Simulation summary

We ran RPBE on USi2 (I41/amd) and found that its U spin moment is 1.78 μB.